rVV10 run on Ga3AlP2N2 (Pmm2) (remark: doubtful: it includes the strain energy of another functional's geometry) finished: heat of formation = -0.37 eV atom⁻¹
PBEsol run on La2OTeS (Ima2) finished: heat of formation = -2.43 eV atom⁻¹